Calculated properties

Cu2Sr4O7 (space group P4/mbm, tetragonal) by r2SCAN+U => crystal density 5.23 g/cm3
Na3BiSe3 (space group R3c) by r2SCAN+rVV10 => crystal density 4.93 g/cm3, energy above the convex hull of competing phases 21 meV per atom, cohesive energy 3.01 eV/atom